Calculated properties

r2SCAN+rVV10 run on non-crystalline SiC hydrogenated to 42 at.% H (cell formula Si40C44H60), one CO molecule, at one cell's bottleneck, in a ring of 12 Si and 12 C atoms, centred 1.31 Å from the nearest atom of the undisturbed glass, closest contact C to H 2.06 Å, at the transition state (remark: the glass is a bond-switching model; for the intact gas, which may also react with the glass) finished: net molecular charge (Bader) = -0.14 e, length of the intramolecular bond (r_intra) = 1.147 Å, maximum atomic displacement of the glass = 0.85 Å, E_strain (glass) = 0.86 eV
r2SCAN+rVV10 run on amorphous phase of HfAl2O5, one H2O molecule, static, min.-energy site, 1 cell, d(center–nearest atom) = 2.26 Å in pristine glass, min. contact d(H···O) = 1.36 Å (remark: a learned potential made the glass; for the intact gas, which may also react with the glass) finished: net molecular charge (Bader) = -0.08 e, length of the molecule's longest bond = 1.109 Å, maximum atomic displacement of the glass = 0.32 Å, E_strain (glass) = 0.99 eV
r2SCAN+rVV10 run on amorphous phase of Si2N2O, one H2O molecule, static, min.-energy site, 1 cell, d(center–nearest atom) = 3.14 Å in pristine glass, min. contact d(H···N) = 2.48 Å (remark: a learned potential made the glass; for the intact gas, which may also react with the glass) finished: net molecular charge (Bader) = 0.00 e, length of the molecule's longest bond = 0.972 Å, maximum atomic displacement of the glass = 0.03 Å, E_strain (glass) = 0.03 eV
r2SCAN+rVV10 run on amorphous SiOCN with 11% H (modelled as Si40O40N18C10H14), one NH3 molecule, at one cell's bottleneck, in a ring of 8 Si, 1 C, 2 N and 5 O atoms, centred 2.03 Å from the nearest atom of the undisturbed glass, closest contact H to H 2.07 Å, at the transition state (remark: the glass is a bond-switching model) finished: net molecular charge (Bader) = 0.01 e, length of the molecule's longest bond = 1.018 Å, maximum atomic displacement of the glass = 0.19 Å, E_strain (glass) = 0.11 eV
r2SCAN+rVV10 run on OSG network (SiCOH) of composition Si22C22O33H66 with as many CH3 groups as silicon atoms, one CO2 molecule, static, min.-energy site, 1 cell, d(center–nearest atom) = 2.13 Å in pristine glass, min. contact d(C···H) = 2.56 Å (remark: the glass is a bond-switching model) finished: net molecular charge (Bader) = -0.04 e, length of the molecule's longest bond = 1.170 Å, maximum atomic displacement of the glass = 0.81 Å, E_strain (glass) = 0.08 eV
r2SCAN+rVV10 run on a-SiCN:H with 39 at.% H (modeled as Si36N22C28H54), one triplet O2 molecule, at the saddle point of the hop through one cell's limiting aperture, centered 2.04 Å from the closest atom of the undeformed glass, nearest contact O–H 2.20 Å (remark: the glass is a bond-switching model; the search can miss sites where the gas takes an electron or reacts) finished: net molecular charge (Bader) = -0.07 e, proportion of the isolated molecule's spin that remains localised on it = 0.97, length of the intramolecular bond (r_intra) = 1.229 Å, maximum atomic displacement of the glass = 0.46 Å, E_strain (glass) = 0.10 eV
r2SCAN+rVV10 run on densified form of amorphous SiO2, one triplet O2 molecule, static geometry at the minimum-energy site of one simulation cell, centre 2.57 Å from the closest atom of the guest-free glass, closest contact O···O = 2.79 Å (remark: the glass is a bond-switching model; the search can miss sites where the gas takes an electron or reacts) finished: net molecular charge (Bader) = -0.02 e, proportion of the isolated molecule's spin that remains localised on it = 0.99, length of the intramolecular bond (r_intra) = 1.223 Å, maximum atomic displacement of the glass = 0.18 Å, E_strain (glass) = 0.05 eV
r2SCAN+rVV10 run on organosilicate glass (SiCOH) with CH2 as a quarter of its bridges (modelled as Si32C16O48H32), one HCl molecule, at one cell's bottleneck, centred 1.45 Å from the nearest atom of the undisturbed glass, closest contact H to O 1.93 Å, at the transition state (remark: the glass is a bond-switching model; what the saddle joins is unconfirmed; a lower path may be missing; the top is approximate, as no saddle converged) finished: net molecular charge (Bader) = 0.00 e, length of the intramolecular bond (r_intra) = 1.295 Å, maximum atomic displacement of the glass = 1.14 Å, E_strain (glass) = 0.41 eV
r2SCAN+rVV10 run on Si28B6P4O75 glass (a borophosphosilicate with Si, B and P in the atomic proportions 14:3:2), one H2 molecule, static, min.-energy site, 1 cell, d(center–nearest atom) = 3.09 Å in pristine glass, min. contact d(H···O) = 2.74 Å (remark: the glass is a bond-switching model) finished: net molecular charge (Bader) = 0.00 e, length of the intramolecular bond (r_intra) = 0.747 Å, maximum atomic displacement of the glass = 0.03 Å, E_strain (glass) = 0.00 eV
r2SCAN+rVV10 run on a-SiOC (9 at.% C, H-free, Si42C10O64 supercell), one NO molecule, static, min.-energy site, 1 cell, d(center–nearest atom) = 3.09 Å in pristine glass, min. contact d(N···O) = 2.87 Å (remark: the glass is a bond-switching model; the search can miss sites where the gas takes an electron or reacts) finished: net molecular charge (Bader) = 0.00 e, proportion of the isolated molecule's spin that remains localised on it = 0.97, length of the intramolecular bond (r_intra) = 1.164 Å, maximum atomic displacement of the glass = 0.01 Å, E_strain (glass) = 0.00 eV
r2SCAN+rVV10 run on hydrogenated silicon nitride glass (SiN:H, H atomic fraction 20%) represented by Si44N62H26, one CH4 molecule, static geometry at the minimum-energy site of one simulation cell, centre 2.09 Å from the closest atom of the guest-free glass, closest contact H···H = 1.94 Å (remark: the glass is a bond-switching model) finished: net molecular charge (Bader) = -0.02 e, length of the molecule's longest bond = 1.092 Å, maximum atomic displacement of the glass = 0.22 Å, E_strain (glass) = 0.14 eV
r2SCAN+rVV10 run on amorphous Si4O5N2, one N2 molecule, at one cell's lowest site, centred 3.17 Å from the nearest atom of the undisturbed glass, closest contact N to O 3.05 Å, at rest (remark: a learned potential made the glass) finished: net molecular charge (Bader) = -0.02 e, length of the intramolecular bond (r_intra) = 1.113 Å, maximum atomic displacement of the glass = 0.02 Å, E_strain (glass) = 0.00 eV
r2SCAN+rVV10 run on amorphous phase of HfSiO4, one triplet O2 molecule, static geometry at the minimum-energy site of one simulation cell, centre 3.04 Å from the closest atom of the guest-free glass, closest contact O···O = 2.94 Å (remark: a learned potential made the glass; the search can miss sites where the gas takes an electron or reacts) finished: net molecular charge (Bader) = -0.02 e, proportion of the isolated molecule's spin that remains localised on it = 0.99, length of the intramolecular bond (r_intra) = 1.224 Å, maximum atomic displacement of the glass = 0.03 Å, E_strain (glass) = 0.00 eV
r2SCAN+rVV10 run on FSG (SiOF) with 7 at.% F (modeled as Si36F8O68), one NH3 molecule, static, min.-energy site, 1 cell, d(center–nearest atom) = 1.19 Å in pristine glass, min. contact d(N···Si) = 1.97 Å (remark: the glass is a bond-switching model) finished: net molecular charge (Bader) = 0.07 e, length of the molecule's longest bond = 1.022 Å, maximum atomic displacement of the glass = 1.30 Å, E_strain (glass) = 1.55 eV
r2SCAN+rVV10 run on carbon-doped oxide (SiCOH) with one CH3 for every three Si (amorphous Si30C10O55H30 model), one H2O molecule, static, min.-energy site, 1 cell, d(center–nearest atom) = 2.59 Å in pristine glass, min. contact d(H···O) = 2.01 Å (remark: the glass is a bond-switching model) finished: net molecular charge (Bader) = -0.02 e, length of the molecule's longest bond = 0.971 Å, maximum atomic displacement of the glass = 0.25 Å, E_strain (glass) = 0.03 eV
r2SCAN+rVV10 run on OSG (SiCOH) with two methyl groups per three Si atoms (modeled as Si27C18O45H54), one CO molecule, at the saddle point of the hop through one cell's limiting aperture, centered 1.86 Å from the closest atom of the undeformed glass, nearest contact C–H 2.44 Å (remark: the glass is a bond-switching model) finished: net molecular charge (Bader) = -0.02 e, length of the intramolecular bond (r_intra) = 1.137 Å, maximum atomic displacement of the glass = 1.33 Å, E_strain (glass) = 0.21 eV
r2SCAN+rVV10 run on amorphous SiBCN with 8% H (modelled as Si28B24N54C8H10), one HF molecule, at one cell's bottleneck, centred 2.46 Å from the nearest atom of the undisturbed glass, closest contact H to C 1.97 Å, at the transition state (remark: the glass is a bond-switching model; for the intact gas, which may also react with the glass; the gas reacts beyond the saddle) finished: net molecular charge (Bader) = -0.09 e, length of the intramolecular bond (r_intra) = 0.961 Å, maximum atomic displacement of the glass = 0.63 Å, E_strain (glass) = 0.18 eV
r2SCAN+rVV10 run on P-doped silica glass (PSG, atomic P/Si = 1/8, Si32P4O74 supercell), one H2O molecule, static, min.-energy site, 1 cell, d(center–nearest atom) = 1.96 Å in pristine glass, min. contact d(H···O) = 1.63 Å (remark: the glass is a bond-switching model) finished: net molecular charge (Bader) = -0.01 e, length of the molecule's longest bond = 1.006 Å, maximum atomic displacement of the glass = 0.63 Å, E_strain (glass) = 1.30 eV
r2SCAN+rVV10 run on a-SiOₓ (x = 1.75, Si40O70 model), one H2O molecule, static, min.-energy site, 1 cell, d(center–nearest atom) = 2.84 Å in pristine glass, min. contact d(H···O) = 2.13 Å (remark: the glass is a bond-switching model) finished: net molecular charge (Bader) = 0.01 e, length of the molecule's longest bond = 0.971 Å, maximum atomic displacement of the glass = 0.11 Å, E_strain (glass) = 0.08 eV
r2SCAN+rVV10 run on SiO2 glass with six Si atoms per OH group (represented by Si36O75H6), one CO2 molecule, at the saddle point of the hop through one cell's limiting aperture, centered 0.7 Å from the closest atom of the undeformed glass, nearest contact O–H 1.97 Å (remark: the glass is a bond-switching model; a lower path may be missing) finished: net molecular charge (Bader) = -0.01 e, length of the molecule's longest bond = 1.168 Å, maximum atomic displacement of the glass = 2.17 Å, E_strain (glass) = 0.85 eV
r2SCAN+rVV10 run on amorphous sp²-bonded BN, one HCl molecule, at one cell's lowest site, centred 2.63 Å from the nearest atom of the undisturbed glass, closest contact H to N 1.47 Å, at rest (remark: the glass is a bond-switching model; for the intact gas, which may also react with the glass) finished: net molecular charge (Bader) = -0.12 e, length of the intramolecular bond (r_intra) = 1.391 Å, maximum atomic displacement of the glass = 0.17 Å, E_strain (glass) = 0.21 eV
r2SCAN+rVV10 run on amorphous phase of InGaZnO4, one H2 molecule, static, min.-energy site, 1 cell, d(center–nearest atom) = 2.01 Å in pristine glass, min. contact d(H···Zn) = 2.00 Å (remark: a learned potential made the glass; for the intact gas, which may also react with the glass) finished: net molecular charge (Bader) = 0.01 e, length of the intramolecular bond (r_intra) = 0.765 Å, maximum atomic displacement of the glass = 0.12 Å, E_strain (glass) = 0.04 eV
r2SCAN+rVV10 run on a-Si:H with 10 at.% H (H12Si108 model), one H2 molecule, at one cell's bottleneck, in a ring of 12 Si atoms, centred 1.46 Å from the nearest atom of the undisturbed glass, closest contact H to H 1.70 Å, at the transition state (remark: a learned potential made the glass; for the intact gas, which may also react with the glass) finished: net molecular charge (Bader) = -0.05 e, length of the intramolecular bond (r_intra) = 0.744 Å, maximum atomic displacement of the glass = 0.47 Å, E_strain (glass) = 0.32 eV
r2SCAN+rVV10 run on amorphous phase of Ta2O5, one H2 molecule, guest at the saddle point in one glass model's migration bottleneck, inside a ring with 5 Ta and 5 O members, centred 1.83 Å from the nearest atom before gas insertion, tightest contact H to O 2.14 Å (remark: a learned potential made the glass) finished: net molecular charge (Bader) = -0.01 e, length of the intramolecular bond (r_intra) = 0.748 Å, maximum atomic displacement of the glass = 0.59 Å, E_strain (glass) = 0.17 eV
r2SCAN+rVV10 run on amorphous carbon hydrogenated to 36 at.% H (model composition C96H54), one CO2 molecule, static, min.-energy site, 1 cell, d(center–nearest atom) = 2.8 Å in pristine glass, min. contact d(O···H) = 2.45 Å (remark: the glass is a bond-switching model; for the intact gas, which may also react with the glass) finished: net molecular charge (Bader) = -0.04 e, length of the molecule's longest bond = 1.170 Å, maximum atomic displacement of the glass = 0.14 Å, E_strain (glass) = 0.01 eV